With DFT-r2SCAN, we obtain for the (20-23) surface plane of uranium cobalt silicide (U2Co3Si) (P6_3/mmc) a γ_surf of 2.23 J/m^2.

Calculations on neodymium copper telluride (NdCuTe2) (P2_1/c) with r²SCAN with independent particles and HSE06's gap, at long wavelengths yield an IPA birefringence Δn(0) in the static limit of 0.212 and a static refractive index in the independent-particle approximation of 3.37.

Calculations on the (112) surface plane of Cs3IO5 (P4/nmm) with DFT-r2SCAN yield a γ_surf of 0.30 J/m^2.

Calculations on iron zinc carbide (Fe6Zn2C) (P4/mmm) with DFT-r2SCAN yield a volume of 11.5 Å^3/atom.

Calculations on Ti2GeH (I4/mcm) with DFT-r2SCAN yield a product λ⟨ω²⟩ of EPC constant and mean square phonon frequency of 448 meV² and a logarithmic average phonon frequency ω_log in r2SCAN, including any spin-orbit correction of 25.4 meV.

Calculations on NiPdTe (Pnma) with r²SCAN+rVV10 yield a volume of 16.4 Å^3/atom.

Calculations on potassium indium antimonide (KIn2Sb2) (C2/m) with r²SCAN+rVV10 yield a formation enthalpy of -0.34 eV per atom.

With r²SCAN, from the optical spectrum, we obtain for Hf8C3N2 (C2/m) a free-carrier plasma energy of 3.04 eV.

With r²SCAN's bands fitted to HSE06's (with spin-orbit coupling), we obtain for AgInSnS4 (Imma) a bandgap of the input band structure (HSE06 with SOC) of 1.45 eV.

With DFT-HSE06, we obtain for Cu2CdSiSe3S (Cm) a calculated bandgap energy of 1.71 eV.

With DFT-r2SCAN, we obtain for MgCdSe2 (P-4m2) a κL along a at 300 K (BTE, r2SCAN) of 8.04 W/(m K), a r2SCAN lattice thermal conductivity κL in the b direction at 300 K from the phonon Boltzmann equation of 8.04 W/(m K), a lattice thermal conductivity along [001] at 300 K obtained by solving the BTE with r2SCAN force constants of 6.70 W/(m K), a phonon MFP at 50% of cumulative κL at 300 K from the Boltzmann transport equation with r2SCAN of 85.6 nm, a κL (avg., isotopically pure, 300 K, r2SCAN-BTE) of 7.86 W/(m K) and a proportion of the scattering of heat-conducting phonons due to four-phonon processes at 300 K with the r²SCAN meta-GGA of 19.9 %.

Calculations on zinc-blende CoO (F-43m) with r²SCAN+U+rVV10 (remark: without scattering by spins) yield an a-axis lattice thermal conductivity κ_lat at 300 K (r2SCAN+U, phonon BTE) of 68.66 W/(m K), a κ_lat,b (300 K, BTE, r²SCAN+U) of 68.66 W/(m K), a r²SCAN+U Boltzmann transport lattice thermal conductivity κ_lat along [001] at 300 K of 68.66 W/(m K), an orientation-averaged κph at 300 K with all elements monoisotopic (Boltzmann transport, r2SCAN with a Hubbard U correction) of 68.71 W/(m K) and a r2SCAN+U Boltzmann-transport lattice thermal conductivity κl along the highest-κ direction at 300 K of 68.66 W/(m K).

Calculations on TeO3 (R-3c) with r²SCAN with independent particles and HSE06's gap yield a spread of the absorption onset energy E_onset between polarisations of 0.07 eV, a high-frequency dielectric constant ε∞ in the independent-particle approximation of 4.66, a theoretical maximum solar cell efficiency for a film 500 nm thick of 5.8 % and an absorption coefficient at 589 nm of 0.00 per μm.

With r²SCAN+rVV10, we obtain for the (111) surface of monoclinic N2O4 (P21/c) a γ_surf of 0.14 J/m^2.

Calculations on Fe5Co24 (I-43m) with DFT-r2SCAN yield an absolute ratio of negative- to positive-Grüneisen mode contributions to thermal expansion at 300 K, calculated with r²SCAN of 0.00 % and a mean linear thermal expansion coefficient at 300 K within the full quasi-harmonic approximation (r2SCAN) of 12.5 10⁻⁶/K.

With HSE06+D3, we obtain for rhodium thorium bromide (RhTh2Br2) (R-3m) a magnetic moment of 0.00 Bohr magnetons per atom.